Compound & Space group & Case & Method & Remark & Result \\
\hline
Hf₂STe₃ & Pm, no. 6 & As-on-Te substitution (site 2 of 3), site fraction 1/12 & rVV10 & - & density of states within about 0.4 eV of the Fermi level 0.243 states/eV per atom \\
Mn₄Ir₃PtSn₄ & P4̄3m, no. 215 & - & DFT (r2SCAN) & not the ground state & density of states within about 0.4 eV of the Fermi level 0.637 states/eV per atom; spin polarisation near the Fermi level -27.01 %; shear modulus (Hill average) 33.74 GPa; Young's modulus (Hill average) 92.93 GPa; largest spin moment on one atom 4.077 μB; energy of mixing from MnPtSn and MnIrSn in the F-43m structure 1.769 meV/atom \\